DFT results

Cl₃K (R-3m, no. 166); DFT (PBEsol); atomic volume 38.4 Å³/atom
BaO₁₀Si₂Sr₅ (Fmm2, no. 42); DFT (PBEsol); static dielectric constant κ 32.4
HfNiPdPt (Pmmm, no. 47); r2SCAN meta-GGA; λ_ep 0.052; mean free path l_e of conduction electrons at 300 K 62.29 nm
Ge₂IrPdSr (I-4m2, no. 119); PBEsol+DMFT; computed E_g 0.00 eV
AlIn₃La₃Mg₂Y₃ (Imm2, no. 44); MACE-MPA-0 (machine-learned potential) (remark: without LO-TO splitting); maximum zone-center phonon frequency (no LO-TO splitting) 201 1/cm
SiTa (I4₁md, no. 109); HSE12s; electronic density of states near the Fermi level (within about 0.2 eV) 0.690 states/eV per atom; mean Fermi speed 2.724 10⁵ m/s
La2O2Se (I4/mmm), +1% biaxial strain in the (001) plane; DFT (PBEsol); E_strain 2.075 meV per atom; mean in-plane stress (negative in compression) 1.764 GPa
PtN2O2 (R-3m); r²SCAN+D3(BJ) (remark: without LO-TO splitting); maximum zone-center phonon frequency (no LO-TO splitting) 2421 1/cm